{"compound": "Bi adatom on free-standing 1L 1H-WSe₂ with one top-face Se atom exchanged for O", "method": "r²SCAN+rVV10", "remark": "not checked against measurements; assumes that the spin changes freely", "energy barrier for penetration through the sheet from above, measured from the landing site [eV]": 6.29, "bottom-to-top penetration barrier (Eb) from the as-landed adsorbed state [eV]": 6.13}
{"compound": "Mg single atom on pristine 1H-phase MoSe₂ monolayer, free-standing", "method": "r²SCAN+rVV10", "remark": "not checked against measurements; the saddle is unconfirmed; assumes that the spin changes freely", "barrier to cross the sheet from its landing position [eV]": 3.23}
{"compound": "Bi single atom on pristine 1H-phase WS₂ monolayer, free-standing", "method": "RPBE on r²SCAN+rVV10 geometries", "remark": "not checked against measurements; assumes that the spin changes freely", "barrier to cross the sheet from its landing position [eV]": 9.40}
{"compound": "single V atom on freestanding InSe monolayer with one Se vacancy in the top Se layer", "method": "r²SCAN+rVV10", "remark": "not checked against measurements; a trap on the path costs more to leave; from below, a trap on the path costs more to leave; leaving the opening costs more", "energy barrier for penetration through the sheet from above, measured from the landing site [eV]": 0.69, "bottom-to-top penetration barrier (Eb) from the as-landed adsorbed state [eV]": 0.36}
{"compound": "lone Zn atom on a substrate-free h-BN monolayer having a single vacancy at an N site", "method": "RPBE on r²SCAN+rVV10 geometries", "remark": "not checked against measurements", "energy barrier for penetration through the sheet from above, measured from the landing site [eV]": 3.71, "bottom-to-top penetration barrier (Eb) from the as-landed adsorbed state [eV]": 3.71}
{"compound": "isolated Sc atom on a suspended pristine 1T-ZrS₂ monolayer", "method": "HSE06+rVV10 on r²SCAN+rVV10 geometries", "remark": "not checked against measurements; assumes that the spin changes freely", "barrier to cross the sheet from its landing position [eV]": 2.79}
{"compound": "one Cu atom on free-standing pristine monolayer GaS", "method": "r²SCAN+rVV10", "remark": "not checked against measurements; may not be converged", "barrier to cross the sheet from its landing position [eV]": 0.32, "through-plane migration barrier across the sheet from the deepest site [eV]": 0.86}
{"compound": "single Ni atom on a free-standing 1H-MoS₂ sheet one layer thick, with one S vacancy on its upper face, stretched 4% biaxially", "method": "r²SCAN+rVV10", "remark": "not checked against measurements; assumes that the spin changes freely", "energy barrier for penetration through the sheet from above, measured from the landing site [eV]": 2.13, "bottom-to-top penetration barrier (Eb) from the as-landed adsorbed state [eV]": 1.16}
{"compound": "lone copper atom on a free-standing one-layer 1H-MoS₂ membrane with a small pore of two neighbouring missing S columns", "method": "rev-vdW-DF2 on r²SCAN+rVV10 geometries", "remark": "not checked against measurements; leaving the opening costs more", "barrier to cross the sheet from its landing position [eV]": 1.72}
{"compound": "isolated Ni atom on suspended defect-free single-layer h-BN, strained 2% biaxially in tension", "method": "RPBE on r²SCAN+rVV10 geometries", "remark": "not checked against measurements", "barrier to cross the sheet from its landing position [eV]": 5.13}
{"compound": "single Co atom on freestanding 1T-HfSe₂ monolayer with one Se vacancy in the top Se layer", "method": "r²SCAN+rVV10", "remark": "not checked against measurements", "energy barrier for penetration through the sheet from above, measured from the landing site [eV]": 0.78, "bottom-to-top penetration barrier (Eb) from the as-landed adsorbed state [eV]": 1.27}
{"compound": "isolated Ga atom on a suspended pristine 1T-PtSe₂ monolayer", "method": "rev-vdW-DF2 on r²SCAN+rVV10 geometries", "remark": "not checked against measurements; a trap on the path costs more to leave", "barrier to cross the sheet from its landing position [eV]": 1.66}
{"compound": "isolated V atom on a suspended pristine 1T-HfSe₂ monolayer", "method": "HSE06+rVV10 on r²SCAN+rVV10 geometries", "remark": "not checked against measurements", "barrier to cross the sheet from its landing position [eV]": 2.38}
{"compound": "one Ni atom on a free-standing 1H-WS₂ sheet with an isolated W vacancy", "method": "r²SCAN+rVV10", "remark": "not checked against measurements; leaving the opening costs more", "barrier to cross the sheet from its landing position [eV]": 0.09}
{"compound": "isolated Rh atom on a suspended pristine 1T-TiS₂ monolayer", "method": "HSE06+rVV10 on r²SCAN+rVV10 geometries", "remark": "not checked against measurements", "barrier to cross the sheet from its landing position [eV]": 1.64}
{"compound": "one In atom on free-standing monolayer 1H-MoS2 with a vacancy of one Mo and three of its S neighbours (cut from the upper face)", "method": "RPBE on r²SCAN+rVV10 geometries", "remark": "not checked against measurements; leaving the opening costs more", "energy barrier for penetration through the sheet from above, measured from the landing site [eV]": 0.84, "bottom-to-top penetration barrier (Eb) from the as-landed adsorbed state [eV]": 0.82}
{"compound": "single Mg atom on freestanding 1T-ZrS₂ monolayer with one S vacancy in the top S layer", "method": "r²SCAN+rVV10", "remark": "not checked against measurements", "energy barrier for penetration through the sheet from above, measured from the landing site [eV]": 2.26, "bottom-to-top penetration barrier (Eb) from the as-landed adsorbed state [eV]": 2.09}
{"compound": "Cd single atom + V_S(top) + V_S(bottom), same column, in free-standing 1H-TaS₂ monolayer", "method": "RPBE on rev-vdW-DF2 geometries", "remark": "not checked against measurements", "barrier to cross the sheet from its landing position [eV]": 2.78}
{"compound": "single Na atom on Se-deficient freestanding monolayer 1H-WSe₂, one Se atom removed from the top surface", "method": "HSE06+rVV10 on r²SCAN+rVV10 geometries", "remark": "not checked against measurements", "energy barrier for penetration through the sheet from above, measured from the landing site [eV]": 6.28, "bottom-to-top penetration barrier (Eb) from the as-landed adsorbed state [eV]": 5.67}
{"compound": "one Ru atom on free-standing monolayer 1H-WS2 with one W vacancy", "method": "r²SCAN+rVV10", "remark": "not checked against measurements; a trap on the path costs more to leave; leaving the opening costs more", "barrier to cross the sheet from its landing position [eV]": 0.14}
{"compound": "single ruthenium adatom on suspended monolayer InSe without defects", "method": "HSE06+rVV10 on r²SCAN+rVV10 geometries", "remark": "not checked against measurements; may not be converged; a trap on the path costs more to leave; this method shows no barrier at that structure", "barrier to cross the sheet from its landing position [eV]": -0.13}
{"compound": "one Ag atom on free-standing graphene with a single C vacancy, at 2% biaxial tension", "method": "RPBE on r²SCAN+rVV10 geometries", "remark": "not checked against measurements", "barrier to cross the sheet from its landing position [eV]": 2.63}
{"compound": "lone calcium atom on a free-standing one-layer 1H-MoS₂ membrane with a small pore of two neighbouring missing S columns", "method": "RPBE on r²SCAN+rVV10 geometries", "remark": "not checked against measurements; assumes that the spin changes freely", "barrier to cross the sheet from its landing position [eV]": 4.13}
{"compound": "one Li atom on free-standing monolayer 1H-MoS2 with one S vacancy in the upper face, at 2% biaxial tension", "method": "HSE06+rVV10 on r²SCAN+rVV10 geometries", "remark": "not checked against measurements; assumes that the spin changes freely", "energy barrier for penetration through the sheet from above, measured from the landing site [eV]": 3.88, "bottom-to-top penetration barrier (Eb) from the as-landed adsorbed state [eV]": 3.91}